| Crystal | Space group | System | Method | Magnetic moment [μB/atom] |
|---|---|---|---|---|
| Fe2Sr2OS2F2 | I4/mmm, no. 139 | spins ferromagnetic | DFT (PBE) | 0.89 |
| CrYKO4 | Pbcm, no. 57 | - | DFT (r2SCAN) | 0.00 |
| FeOF | P42/m | - | DFT (r2SCAN) | 0.00 |
| yavapaiite-type MoBaP2O8 | - | +2% biaxial strain in the (001) plane | DFT-LDA | 0.17 |
| Ni3MnMg4O8 | R-3m, no. 166 | - | PBE+U | 0.69 |
| GaNiK2As2 | Cmce, no. 64 | - | DFT (PBE) | 0.00 |
| Mg6CuO7 | R-3m | - | DFT (PBEsol) | 0.07 |
| MnTi3Tl2O9 | C2/m, no. 12 | - | DFT (r2SCAN) | 0.20 |